We ran DFT-r2SCAN on the (001) face of Ti-Nb-Bi compound Ti2NbBi [P4/mmm] (terminated by Ti over Nb and, on the other side, terminated by Bi over Ti) and found that its mean specific surface energy is 1.16 J/m² and its mean tensile surface stress averaged over in-plane directions is 3.3 N/m.